Simulation summary

compound & symmetry & method & remark & highest optical phonon frequency at Γ [cm⁻¹] & experiment \\
\hline
rutile germania & - & PBEsol & without LO-TO splitting & 817 & highest zone-centre phonon = 870 cm⁻¹ (rutile, single crystal, B2g, Raman) \\
RbLi2AsBr6 & R-3 & r2SCAN & without LO-TO splitting & 286 & - \\